the gas-phase dissociative ionization e⁻ + BMeI2 → BI2 + CH3⁺ + 2 e⁻ was studied in CCSD(T)//ωB97X-D3(BJ) (remark: not checked against measurements), where its thermodynamic threshold (T = 0 K) equals 14.11 eV.